DFT results

Within DFT (r2SCAN), LaCoGe (P4/nmm) is found to have a crystallographic density Dx of 7.07 g cm⁻³, a signed distance to the hull of all other phases (positive above) of 37 meV per atom, an atomisation energy per atom of 4.78 eV/atom and a density of states at the Fermi energy of 0.43 per eV per atom.

Within r²SCAN+rVV10, ScIn2Te4 (R-3m) is found to have a crystallographic density Dx of 5.49 g cm⁻³, a signed distance to the hull of all other phases (positive above) of 79 meV per atom, an atomisation energy per atom of 3.50 eV/atom and a density of states at the Fermi energy of 0.49 per eV per atom.

Ba2Rh2Sn (Immm) was studied in r²SCAN+rVV10, where its crystallographic density Dx equals 7.57 g cm⁻³, its signed distance to the hull of all other phases (positive above) equals 57 meV per atom, its atomisation energy per atom equals 4.37 eV/atom and its density of states at the Fermi energy equals 0.94 per eV per atom.

Within r²SCAN+rVV10, SnBi (I-4m2) is found to have a crystallographic density Dx of 8.97 g cm⁻³, a signed distance to the hull of all other phases (positive above) of 91 meV per atom, an atomisation energy per atom of 2.92 eV/atom and a density of states at the Fermi energy of 0.53 per eV per atom.